Calculated properties

Task: estimate the DFT (r2SCAN) result for an O atom (bonded to 3 In and 1 Zn at 1.91 to 2.29 Å) in amorphous InGaZnO_x (In/Ga/Zn molar ratio 3/1/2) (defect-free, quenched sample 3) (remark: such values missed their lab check; a learned potential made the glass).
Answer: ¹⁷O NMR quadrupolar coupling parameter C_Q -1.67 MHz and EFG tensor asymmetry 0.62

Q: What does DFT (r2SCAN) give for an O atom (bonded to 1 In and 2 Ga; 3.22 Å from the defect) at an O vacancy (charge 0; the missing O was bonded to 2 In and 1 Ga; nearest metals In at 1.9 Å, In at 1.9 Å, Ga at 3.0 Å, In at 3.1 Å and Ga at 3.5 Å) in amorphous InGaZnO4 (remark: such values missed their lab check; a learned potential made the glass)?
A: The ¹⁷O NMR quadrupolar coupling parameter C_Q is 5.70 MHz and the EFG tensor asymmetry is 0.22.

Q: What does HSE06 on r2SCAN geometries give for an O atom (of a hydroxyl; neighbours In at 2.18 Å (which has 6 O), In at 2.21 Å (5 O), In at 2.24 Å (6 O); H at 0.988 Å; 0.99 Å from the defect) at interstitial H (charge +1; as a hydroxyl; nearest metals In at 2.5 Å, In at 2.6 Å, In at 2.8 Å, In at 2.9 Å and In at 2.9 Å) in amorphous In-Ga oxide (In:Ga = 3:1) (remark: such values missed their lab check; a learned potential made the glass)?
A: The ¹⁷O NMR quadrupolar coupling parameter C_Q is -4.83 MHz and the EFG tensor asymmetry is 0.30.

Task: estimate the HSE06 on r2SCAN geometries result for an O atom (bonded to 1 In, 1 Ga and 2 Zn at 1.95 to 2.16 Å) in amorphous InGaZnO_x (In/Ga/Zn molar ratio 2/1/2) (defect-free, quenched sample 4) (remark: such values missed their lab check; a learned potential made the glass; the sign means little, as η is near 1).
Answer: ¹⁷O NMR quadrupolar coupling parameter C_Q -1.69 MHz